DFT results

r2SCAN+rVV10 predicts that the point defect $\mathrm{C_{Te}}$ in zinc-blende ZnTe has a Bader charge of the C atom in charge state 0 of -0.93 e, a Bader charge of the C atom in charge state -1 of -1.28 e and a Bader charge of the C atom in charge state -2 of -1.32 e.
HSE06 gives interstitial Pt in α-quartz SiO2 [P3221] (net spin 1 μB at charge -1 and 0 μB at charge -2, in a metastable form at charge -2) (remark: one charge is never the lowest (negative U); such values missed their lab check) a Franck–Condon relaxation energy in charge state -1 after a vertical transition from charge state -2 of 1.27 eV, a dimensionless Huang–Rhys coupling constant S for the defect relaxing in charge state -1 from its charge -2 geometry of 59, an effective harmonic phonon energy of the q = -1 potential energy curve in the -1/-2 configuration coordinate diagram of 17 meV, a Franck–Condon relaxation energy in charge state -2 after a vertical transition from charge state -1 of 1.86 eV, a dimensionless Huang–Rhys coupling constant S for the defect relaxing in charge state -2 from its charge -1 geometry of 67 and an effective harmonic phonon energy of the q = -2 potential energy curve in the -1/-2 configuration coordinate diagram of 24 meV.